Calculated properties

Crystal, System, Functional, Remark, Net spin on the atom (in its Voronoi cell) [electrons]
Si, "Pd_{Si}, charge -1, spin 1/2, about C1 symmetry, nucleus: Pd with 4 Si at 2.31 to 2.36 Å, part of the defect and with the most spin", DD-PBE0 on HSE06 geometries, not the lowest state that a search found; the ground state is unsure, 0.203
4H-SiC, "(B_{Si}–O_{C}) defect complex, 4H polytype, charge 0, spin 1/2, on the hexagonal site of C and the quasi-cubic site of Si, about Cs symmetry, nucleus: Si with 4 C at 1.88 to 1.92 Å, 2.63 Å from the atom with the most spin", DD-PBE0 on HSE06 geometries, -, 0.043